Computed values

Compound	Functional	Energy from the start [eV]
Si: silicon with 1 F and 1 Sn added, and 3 Si removed, in charge state −1, structure 0fb95c	r²SCAN	-1.75
SiO2: α-quartz with 2 B and 3 O added, in charge state −2, structure 564f77	PBEsol	-1.22
HfO2: polar orthorhombic HfO2 with 1 N, 1 Y and 1 H added, and 1 Hf and 1 O removed, in charge state −1, structure 5f472d	r²SCAN	-1.15
GaN: GaN with 1 Mg and 1 Zn added, and 2 Ga and 1 N removed, structure d6d0a7	PBEsol	-0.96
AlN: AlN with 1 C, 1 Si and 2 H added, and 1 Al and 1 N removed, structure 0dec74	PBEsol	-1.06
Ge: germanium with 2 C and 1 N added, and 4 Ge removed, in charge state −1, structure bba711	PBEsol	-0.73
SiC: 4H-SiC with 3 O added and 1 C removed, in charge state +2, structure a27098	PBEsol	-1.23
MoS2: monolayer MoS2 with 3 O added, structure 8e96b4	r²SCAN	-1.19